CdAs2 (I4122), -1.6% biaxial strain in the (100) plane | HSEsol | calculated smallest direct gap 1.498 eV